crystal & space group & case & theory & remark & A_iso(¹²¹Sb) [MHz] & axial hyperfine parameter b of ¹²¹Sb (A∥ = A_iso + 2b) [MHz] \\
\hline
α-Al2O3 & R-3c & Sb on Al's site, charge -3, spin 1/2, about C1 symmetry, nucleus: Sb with 3 O at 2.12 to 2.34 Å, part of the defect and with the most spin & r2SCAN on HSE06 geometries & this charge is never the stable one; the isotropic part lacks core polarization; in a test radical the isotropic part was over 25% off the all-electron value & -527 & 452 \\
diamond cubic Si & Fd-3m & Sb on Si's site next to interstitial Si, charge 0, spin 1/2, about Cs symmetry, nucleus: Sb with 2 Si at 2.45 to 2.47 Å, part of the defect and with the most spin & r2SCAN on HSE06 geometries & the isotropic part lacks core polarization; in a test radical the isotropic part was over 25% off the all-electron value & -158 & 308 \\